compound, system, functional, remark, log10 of the rate constant from the adsorbed state in s⁻¹ at 250 °C
a-HfO2 with an OH site density of 6.7 sites/nm², "reaction O-H* + HfCl4 → O-HfCl3* + HCl at a full inhibitor layer of octylphosphonic acid (bound by OctPO3H2 + OH* → PC8H17O3* + H* + H2O; 5.0 per nm²), cell footprint 1.19 nm², gas pressure set to 10 Pa", transition-state theory on HSE06-D3(BJ)//r2SCAN+rVV10, "not checked against measurements; a surface atom is drawn up, over an unknown barrier; from a constrained structure, not a true saddle; one patch of a glass that a learned potential made; the reference layer relaxed to a lower form; with estimated vibrations", -40.3